Simulation summary

| crystal | symmetry | functional | MgGeP2–BeGeP2 mixing energy (I-42d endmembers as reference) [meV atom⁻¹] |
|---|---|---|---|
| BeGe2MgP4 | C2 | MACE-MPA-0 (machine-learned potential) | 44.59 |
| BeGe4Mg3P8 | C2 | DFT (LDA) | 39.85 |